Task: estimate the the RPA on formation and cohesion (on PBEsol's orbitals) result for La₂Pt₂In in P4/mbm (remark: from fcc In).
Answer: energy of formation from the elements within the RPA -1.01 eV atom⁻¹

Task: estimate the the RPA on formation and cohesion (on PBEsol's orbitals) result for Li₃Tl in Fm-3m.
Answer: energy of formation from the elements within the RPA -0.22 eV atom⁻¹ and RPA cohesive energy 1.86 eV atom⁻¹

Task: estimate the the RPA on formation and cohesion (on PBEsol's orbitals) result for ScPtAl in Pnma.
Answer: energy of formation from the elements within the RPA -1.18 eV atom⁻¹

Q: What does the RPA on formation and cohesion (on PBEsol's orbitals) give for Pd₂SbTe in P-6m2?
A: The energy of formation from the elements within the RPA is -0.41 eV atom⁻¹ and the RPA cohesive energy is 3.39 eV atom⁻¹.

Task: estimate the the RPA on formation and cohesion (on PBEsol's orbitals) result for half-Heusler MgCuSb in F-43m.
Answer: energy of formation from the elements within the RPA -0.36 eV atom⁻¹ and RPA cohesive energy 2.79 eV atom⁻¹

Q: What does the RPA on formation and cohesion (on PBEsol's orbitals) give for MoNi₆Zn in Pmm2?
A: The energy of formation from the elements within the RPA is -0.08 eV atom⁻¹.

Task: estimate the the RPA on formation and cohesion (on PBEsol's orbitals) result for LiCaYF₆ in P3.
Answer: energy of formation from the elements within the RPA -3.97 eV atom⁻¹ and RPA cohesive energy 5.15 eV atom⁻¹

Task: estimate the the RPA on formation and cohesion (on PBEsol's orbitals) result for L10 TiGa (remark: from hcp Ti).
Answer: energy of formation from the elements within the RPA -0.51 eV atom⁻¹

Q: What does the RPA on formation and cohesion (on PBEsol's orbitals) give for BaCdSn in P63/mmc (remark: from white Sn)?
A: The energy of formation from the elements within the RPA is -0.63 eV atom⁻¹.

Task: estimate the the RPA on formation and cohesion (on PBEsol's orbitals) result for Ni2ZnAl in Fm-3m.
Answer: energy of formation from the elements within the RPA -0.41 eV atom⁻¹

Q: What does the RPA on formation and cohesion (on PBEsol's orbitals) give for tetragonal NbRu?
A: The energy of formation from the elements within the RPA is -0.20 eV atom⁻¹.

Task: estimate the the RPA on formation and cohesion (on PBE's orbitals) result for LiCuO2 in C2/m.
Answer: energy of formation from the elements within the RPA -1.20 eV atom⁻¹ and RPA cohesive energy 3.59 eV atom⁻¹

Q: What does the RPA on formation and cohesion (on PBEsol's orbitals) give for perovskite yttrium scandate?
A: The energy of formation from the elements within the RPA is -3.84 eV atom⁻¹ and the RPA cohesive energy is 6.81 eV atom⁻¹.

Q: What does the RPA on formation and cohesion (on PBEsol's orbitals) give for Pd₂CuSn in Pmmn (remark: from white Sn)?
A: The energy of formation from the elements within the RPA is -0.48 eV atom⁻¹.

Task: estimate the the RPA on formation and cohesion (on r²SCAN's orbitals) result for S2N2 in P21/c.
Answer: energy of formation from the elements within the RPA 0.79 eV atom⁻¹ and RPA cohesive energy 2.96 eV atom⁻¹
In experiments on it, the formation enthalpy is 460 kJ/mol for S4N4 (monoclinic, 298 K).

Task: estimate the the RPA on formation and cohesion (on PBEsol's orbitals) result for H-lanthanum borate.
Answer: energy of formation from the elements within the RPA -3.26 eV atom⁻¹

Q: What does the RPA on formation and cohesion (on PBEsol's orbitals) give for ZrMoSi in Pnma (remark: from hcp Zr)?
A: The energy of formation from the elements within the RPA is -0.74 eV atom⁻¹.

Task: estimate the the RPA on formation and cohesion (on PBEsol's orbitals) result for Li₉Ge₂ in P-1.
Answer: energy of formation from the elements within the RPA -0.28 eV atom⁻¹ and RPA cohesive energy 2.15 eV atom⁻¹

Q: What does the RPA on formation and cohesion (on PBEsol's orbitals) give for Pd₆Si₂B in P-62m?
A: The energy of formation from the elements within the RPA is -0.51 eV atom⁻¹ and the RPA cohesive energy is 4.44 eV atom⁻¹.

Task: estimate the the RPA on formation and cohesion (on PBEsol's orbitals) result for ScP₂ in P2₁/c.
Answer: energy of formation from the elements within the RPA -1.01 eV atom⁻¹ and RPA cohesive energy 4.47 eV atom⁻¹

Q: What does the RPA on formation and cohesion (on PBEsol's orbitals) give for RhAsTe in Pmn21?
A: The energy of formation from the elements within the RPA is -0.53 eV atom⁻¹ and the RPA cohesive energy is 3.99 eV atom⁻¹.

Q: What does the RPA on formation and cohesion (on PBEsol's orbitals) give for alpha-lithium nitride?
A: The energy of formation from the elements within the RPA is -0.43 eV atom⁻¹ and the RPA cohesive energy is 2.73 eV atom⁻¹.
Measurements on Li3N (P6/mmm) find a formation enthalpy of -164.6 kJ/mol, or -0.4265 eV/atom (298 K).

Task: estimate the the RPA on formation and cohesion (on PBEsol's orbitals) result for LaY2Ge6 in P-4m2.
Answer: energy of formation from the elements within the RPA -0.65 eV atom⁻¹

Task: estimate the the RPA on formation and cohesion (on PBEsol's orbitals) result for LaPdAs in P6₃/mmc.
Answer: energy of formation from the elements within the RPA -1.31 eV atom⁻¹